First-principles data

[PBEsol] BaPdSiGe2 (space group I4mm, #107), Ge-site Sn, 1 out of 10: substitution energy = 0.1 eV
[PBEsol] MoAl5 (space group C2/c, #15), Al-site Fe (next to 9 Al and 3 Mo), 1 out of 30: substitution energy = 0.3 eV
[PBEsol] SrCa2Zn9 (space group C2/m), Mg substituting for Zn (site 3 of 3), 1 in 27: substitution energy = 0.3 eV
[PBEsol] Rh10GeAs4 (space group C2/m, #12), Rh-site Co (site 4 of 5), 1 out of 30: substitution energy = 0.8 eV
[PBEsol] V5RuSi2 (space group P-4m2), Ge substituting for Si, 1 in 8: substitution energy = 0.6 eV
[PBEsol] γ-Ti3O5 (space group C2/c), Ru substituting for Ti (site 2 of 2), 1 in 12 (remark: doubtful): substitution energy = 4.9 eV
[r2SCAN] Ta2Nb5 (space group C2/m, #12), Nb-site Ti (next to 9 Nb and 5 Ta), 1 out of 20: substitution energy = 0.1 eV
[r2SCAN] nickel cobalt sulphide (space group I4_1/amd, #141), Ni-site Pd, 1 out of 4: substitution energy = 0.6 eV
[PET-OMat-S (machine-learned potential)] CaLa5S8 (space group I-4, #82), La-site Gd (site 1 of 2), 1 out of 10: substitution energy = 0.2 eV
[r2SCAN] Zr3Au2Al (space group Fd-3m), Mo substituting for Zr, 1 in 12: substitution energy = 1.3 eV
[optPBE-vdW] stannite Cu2HgSnTe4, Cu-site Mo, 1 out of 8 (remark: doubtful: it includes the strain energy of another functional's geometry): substitution energy = 2.0 eV
[HSE06] In2Ga4P5Sb (space group Cm, #8), Ga-site Sn (site 4 of 4), 1 out of 12 (remark: doubtful: it includes the strain energy of another functional's geometry): substitution energy = 1.8 eV
[r2SCAN+D3(BJ)-ATM] hafnium digermanide (space group C2/c, #15), Ge-site Sb (8-fold site), 1 out of 20 (remark: doubtful: it includes the strain energy of another functional's geometry): substitution energy = 0.8 eV
[PBEsol] Al2SiO5 (space group Pnnm, #58), O-site C (site 4 of 4), 1 out of 20: substitution energy = 9.0 eV
[HSE06] Al3B3P4As2 (space group Cm, #8), Al-site In (site 1 of 3), 1 out of 6: substitution energy = 1.4 eV
[r2SCAN+D3(BJ)] Y3In3TiS8 (space group R-3m), Se substituting for S (5-fold site), 1 in 16: substitution energy = 0.4 eV